{"formula": "Mg3CdSn2O8", "sg": "C2/m", "case": "neutral Va_Mg defect (4-fold site), cell size N_atoms = 28", "xc": "DFT (r2SCAN)", "average outward breathing displacement of the defect's nearest neighbours [Å]": 0.121, "maximum host-atom displacement Δr_max [Å]": 0.157}
{"formula": "Ta4W3Mo4", "sg": "C2/m", "case": "neutral W vacancy (next to 4 Mo, 2 Ta and 2 W), 44-atom cell", "xc": "DFT (r2SCAN)", "average outward breathing displacement of the defect's nearest neighbours [Å]": -0.042, "maximum host-atom displacement Δr_max [Å]": 0.121}
{"formula": "Ca2MgPt7P3", "sg": "I-4m2", "case": "neutral Pt_P defect (4-fold site), cell size N_atoms = 26", "xc": "DFT (r2SCAN)", "average outward breathing displacement of the defect's nearest neighbours [Å]": 0.202, "maximum host-atom displacement Δr_max [Å]": 0.214}
{"formula": "Bi2Sb4SeTe8", "sg": "P3m1", "case": "neutral Bi_Te defect (site 3 of 8), cell size N_atoms = 45", "xc": "r2SCAN+D3(BJ)", "average outward breathing displacement of the defect's nearest neighbours [Å]": -0.030, "maximum host-atom displacement Δr_max [Å]": 0.059}
{"formula": "half-Heusler lithium magnesium nitride", "case": "neutral Va_N defect, cell size N_atoms = 48", "xc": "DFT (r2SCAN)", "average outward breathing displacement of the defect's nearest neighbours [Å]": 0.093, "maximum host-atom displacement Δr_max [Å]": 0.132}
{"formula": "Ni9Ga2As", "sg": "P4/mmm", "case": "neutral Va_Ni defect (site 4 of 4), cell size N_atoms = 48", "xc": "DFT (PBEsol)", "average outward breathing displacement of the defect's nearest neighbours [Å]": -0.034, "maximum host-atom displacement Δr_max [Å]": 0.049}
{"formula": "Y4BiAs2Se", "sg": "P2/m", "case": "neutral Se_As defect (site 2 of 2), cell size N_atoms = 32", "xc": "DFT (r2SCAN)", "average outward breathing displacement of the defect's nearest neighbours [Å]": 0.049, "maximum host-atom displacement Δr_max [Å]": 0.051}
{"formula": "HfRh4Ga3", "sg": "P4/mmm", "case": "neutral Va_Ga defect (site 3 of 3), cell size N_atoms = 32", "xc": "DFT (r2SCAN)", "average outward breathing displacement of the defect's nearest neighbours [Å]": 0.044, "maximum host-atom displacement Δr_max [Å]": 0.099}